{"formula": "Mn2Ir", "case": "slab cut parallel to the (010) plane, ~7 Å thick, outermost Ir replaced by Pt", "xc": "HSE06", "magnetic moment per atom [μ_B/atom]": 2.93}
{"formula": "NiSiO3", "sg": "C2/c", "xc": "optB88-vdW", "magnetic moment per atom [μ_B/atom]": 0.40}
{"formula": "RbMgCrF6(11-20)", "sg": "P312", "case": "t_film = 10.5 Å", "xc": "HSE06", "magnetic moment per atom [μ_B/atom]": 0.33}
{"formula": "CeCoGe3", "sg": "I4mm", "case": "(100) surface, 8.5 Å film", "xc": "optPBE-vdW", "magnetic moment per atom [μ_B/atom]": 0.03}
{"formula": "Mn2Bi3(0001)", "sg": "R-3c", "case": "t_film = 8.7 Å", "xc": "r2SCAN", "magnetic moment per atom [μ_B/atom]": 1.50}
{"formula": "rock-salt CrN(001)", "case": "t_film = 6.1 Å", "xc": "TM", "remark": "not the ground state", "magnetic moment per atom [μ_B/atom]": 1.32}
{"formula": "ordered Fe3Si0.25Ge0.75", "sg": "Pm-3m", "xc": "TM", "magnetic moment per atom [μ_B/atom]": 1.31}
{"formula": "MnFe3", "sg": "P4/mmm", "xc": "LDA", "magnetic moment per atom [μ_B/atom]": 1.72}
{"formula": "BaOsF6(11-20)", "sg": "R-3m", "case": "t_film = 11.3 Å", "xc": "r2SCAN+rVV10", "magnetic moment per atom [μ_B/atom]": 0.25}
{"formula": "tetrataenite (FeNi)", "case": "(110) slab, t_film = 5.2 Å", "xc": "LDA", "magnetic moment per atom [μ_B/atom]": 1.72}
{"formula": "CoNiCu3", "case": "(11-20) film, about 7 Å thick, with Pt for the outermost Co", "xc": "PBEsol", "magnetic moment per atom [μ_B/atom]": 0.29}
{"formula": "CuAuO2(10-10)", "sg": "P6_3/mmc", "case": "t_film = 10.3 Å", "xc": "r2SCAN+D4", "magnetic moment per atom [μ_B/atom]": 0.01}
{"formula": "L12 CrCo3", "sg": "Pm-3m", "xc": "BLYP", "magnetic moment per atom [μ_B/atom]": 0.00}
{"formula": "Ni2Ge3O8(110)", "sg": "C2/m", "case": "t_film = 14.6 Å", "xc": "HSE03", "magnetic moment per atom [μ_B/atom]": 0.31}
{"formula": "Mn2AuN", "sg": "R-3m", "xc": "PBEsol+SOC", "magnetic moment per atom [μ_B/atom]": 1.13}
{"formula": "Fe3Co2Pt4", "sg": "C2/m", "xc": "PBEsol", "magnetic moment per atom [μ_B/atom]": 1.49}